Simulation summary

Q: What does the study of adsorption in HSE06+D4 (starting from r2SCAN's structures) give for the (110) facet of tetragonal KCuO [#139]?
A: The HSE06-D4 adsorption energy of CO is -1.23 eV.

Task: estimate the the study of adsorption in HSE06+D4 (starting from r2SCAN+rVV10's structures) result for the (001) facet of triclinic CuC2H4SI [#2] (slab: large).
Answer: HSE06-D4 adsorption energy of CO -0.11 eV

Task: estimate the the study of adsorption in HSE06+D4 (starting from r2SCAN+rVV10's structures) result for the (100) facet of monoclinic SiTeS [#14] (slab: large).
Answer: HSE06-D4 adsorption energy of CO -0.15 eV

Q: What does the study of adsorption in HSE06+D4 (starting from r2SCAN+rVV10's structures) give for the (0001) facet of trigonal Ca2Bi2Se5 [#164]?
A: The HSE06-D4 adsorption energy of CO is -0.10 eV.

Q: What does the study of adsorption in HSE06+D4 (starting from r2SCAN's structures) give for the (11-20) facet of hexagonal La3MgAlS7 [#173]?
A: The HSE06-D4 adsorption energy of CO is -0.51 eV.

Task: estimate the the study of adsorption in HSE06+D4 (starting from r2SCAN's structures) result for the (10-10) surface of LaMg2ZnP3 [P63/mmc].
Answer: HSE06-D4 adsorption energy of CO -0.47 eV

Q: What does the study of adsorption in HSE06+D4 (starting from r2SCAN's structures) give for the (010) facet of wolframite NiWO4?
A: The HSE06-D4 adsorption energy of CO is -0.60 eV, the HSE06-D4 adsorption energy of H2O is -0.98 eV and the HSE06+D4 adsorption energy difference (CO minus H2O) is 0.39 eV.

Task: estimate the the study of adsorption in HSE06+D4 (starting from r2SCAN+rVV10's structures) result for the (110) surface of CuAlTe2 [I-42d].
Answer: HSE06-D4 adsorption energy of CO -0.65 eV